Computed values

* ScZrN2 (space group R-3m): DFT (r2SCAN) resistivity times mean free path, ρλ (in the basal plane) 10.33 10⁻¹⁶ Ω m², resistivity times mean free path, ρλ (along c) 10.64 10⁻¹⁶ Ω m²
* NiCu3 (space group I4/mmm): EAM (force field) volume 12 Å³ per atom
* TaS2F (space group Imma): DFT-PBEsol density of states within about 0.2 eV of the Fermi level 0.177 states/eV per atom, shear modulus (Hill average) 45.72 GPa, Young's modulus (Hill average) 118.3 GPa, Poisson's ratio (Hill average) 0.294, longitudinal speed of sound in a polycrystal 5.712 km/s, transverse speed of sound in a polycrystal 3.087 km/s
* HgHfCl6 (space group R-3), +4.5% uniaxial deformation along [0001]: r²SCAN+D3(BJ)-ATM static permittivity 20
* YPtZnAl2 (space group I4mm): PET-MAD-S 1.6 (machine-learned potential) elastic constant C44 42.35 GPa, Poisson's ratio (Hill average) 0.365, longitudinal speed of sound in a polycrystal 4.305 km/s, transverse speed of sound in a polycrystal 1.984 km/s, elastic Debye temperature 252.2 K
* Ba2AuCu (space group Amm2): DFT (r2SCAN) resistivity at 300 K 37 μΩ cm
* Na4HCl2Br (space group P2/m): PET-OMAD-S+D3(BJ) (machine-learned potential) shear modulus (Hill average) 16.41 GPa, Young's modulus (Hill average) 40.84 GPa, Poisson's ratio (Hill average) 0.244, longitudinal speed of sound in a polycrystal 4.451 km/s, transverse speed of sound in a polycrystal 2.589 km/s, elastic Debye temperature 311.6 K
* NiPdO2 (space group I4122): SCAN+rVV10 density of states within about 0.4 eV of the Fermi level 0.329 states/eV per atom
* SrCaMg4Al2Sn2 (space group Amm2): BEEF-vdW density of states within about 0.2 eV of the Fermi level 0.285 states/eV per atom
* MgZrIrIn (space group F-43m): DFT (r2SCAN) lattice constant a 6.597 Å, density 9.774 g/cm³, mean distance to the nearest neighbour 2.857 Å, shortest distance from Ir to its first shell of neighbours 2.857 Å, longest distance from Ir to its first shell of neighbours 2.857 Å
* Cu3BiS4 (space group P-43m): DFT (LDA) density of states within about 0.2 eV of the Fermi level 0.537 states/eV per atom
* BaLaPd2P2 (space group P-3m1): DFT (r2SCAN) resistivity from phonons at 300 K (in the basal plane) 16.35 μΩ cm, resistivity from phonons at 300 K (along c) 874.6 μΩ cm, electron-phonon coupling constant λ 0.275, electrons' mean free path at 300 K 11.84 nm
* Au2Ag3In (space group P-6m2): SevenNet-l3i5 (machine-learned potential) shear modulus (Hill average) 13.22 GPa, Young's modulus (Hill average) 37.94 GPa, elastic constant C11 105.3 GPa, elastic constant C12 89.37 GPa, elastic constant C13 90.18 GPa, elastic constant C33 138.3 GPa
* BaSrZnAs2 (space group Cmc21): PET-OMat-S (machine-learned potential) bulk modulus 38 GPa
* MgHfIrGa (space group F-43m): PBEsol+D3(BJ)-ATM elastic constant C44 120.2 GPa, Poisson's ratio (Hill average) 0.342
* In2GaAlP4 (space group I-42m): WC theoretical band gap 1.2 eV [measured: Al0.25Ga0.25In0.5P (alloy, F-43m): band gap = 2.25 eV (disordered alloy, at direct-indirect crossover composition)]
* ReMo2S5Te (space group Cm): HSE06+D3(BJ) density of states within about 0.4 eV of the Fermi level 0.341 states/eV per atom, highest zone-centre vibration of the computed cell 437.2 cm⁻¹
* Pb4Cd2Se5Te (space group P-3m1): DFT (r2SCAN) hole mass (harmonic mean over directions) 0.236 m_e
* CaBiO2I (space group Cmcm): DFT-PBEsol static permittivity 17
* Ba3SrAg4Se6 (space group Cm), -1.5% biaxial strain in the (100) plane, other dimensions held: DFT-PBEsol mean in-plane stress, positive in tension -1.870 GPa
* ThCdNAs (space group R-3m), +1.5% uniaxial strain along [11-20]: revPBE0+SOC theoretical smallest direct gap 1.810 eV, energy relative to the unstrained cell 1.772 meV/atom, uniaxial stress, positive in tension 1.798 GPa
* Sr2InO3F (space group P4/nmm), using the Ba2InO3F cell parameters: SevenNet-0 (machine-learned potential) lowest optical phonon at the zone centre (negative if imaginary) -89.97 cm⁻¹
* Na5LiO6 (space group Cm): r²SCAN+D3(BJ) (remark: doubtful: it includes the strain energy of another functional's geometry) energy of formation -1.2 eV per atom
* ScCuSn (space group P63mc): HISS lowest optical phonon at the zone centre (negative if imaginary) 100.8 cm⁻¹